{"compound": "PbSnTe2", "space_group": "P4/mmm", "method": "LAK", "remark": "doubtful: it includes the strain energy of another functional's geometry", "E_f [eV/atom]": -0.30}
{"compound": "VTaO4", "space_group": "I41md", "method": "PBEsol", "E_f [eV/atom]": -2.70}
{"compound": "PtHgSn", "space_group": "F-43m", "method": "PBEsol", "E_f [eV/atom]": -0.27}
{"compound": "SnSi", "space_group": "Pmma", "method": "PET-OMAD-S (machine-learned potential)", "E_f [eV/atom]": 0.13}
{"compound": "Ga2TeSe", "space_group": "R3m", "method": "r2SCAN+D3(BJ)", "remark": "doubtful: it includes the strain energy of another functional's geometry", "E_f [eV/atom]": -0.51}
{"compound": "HfNbCN", "space_group": "R3m", "method": "PET-OMAD-S (machine-learned potential)", "E_f [eV/atom]": -1.26}
{"compound": "HfNiGeSi", "space_group": "Pmn21", "method": "AM05", "remark": "doubtful: it includes the strain energy of another functional's geometry", "E_f [eV/atom]": -0.52}
{"compound": "Cd3HgZn2Te6", "space_group": "P1", "method": "PBE+D3", "remark": "doubtful: it includes the strain energy of another functional's geometry", "E_f [eV/atom]": -0.36}
{"compound": "TaWS4", "space_group": "Cm", "method": "MACE-MPA-0 (machine-learned potential)", "remark": "doubtful: it includes the strain energy of another functional's geometry", "E_f [eV/atom]": -0.90}
{"compound": "NaLi3H8O4Cl4", "space_group": "C2/m", "method": "SevenNet-0 (machine-learned potential)", "E_f [eV/atom]": -1.41}
{"compound": "SnP", "space_group": "I4mm", "method": "r2SCAN+D3(BJ)", "remark": "doubtful: it includes the strain energy of another functional's geometry", "E_f [eV/atom]": -0.05}
{"compound": "Hf3Mo2WN6", "space_group": "P3", "method": "MACE-MPA-0 (machine-learned potential)", "E_f [eV/atom]": -0.86}
{"compound": "TiSnS2Se2", "space_group": "Pm", "method": "LDA", "remark": "doubtful: it includes the strain energy of another functional's geometry", "E_f [eV/atom]": -0.84}
{"compound": "vacancy-ordered double perovskite Cs2PbCl6", "space_group": "Fm-3m", "method": "PBE", "E_f [eV/atom]": -1.38}
{"compound": "Mg3P2", "space_group": "P-3m1", "method": "PBE", "remark": "doubtful: it includes the strain energy of another functional's geometry", "E_f [eV/atom]": -0.66, "lab value": "Mg3P2 (Ia-3): formation enthalpy -464.42 kJ/mol, or -0.96269 eV/atom (298 K)"}
{"compound": "MoReS4", "space_group": "Pm", "method": "r2SCAN+rVV10", "E_f [eV/atom]": -0.74}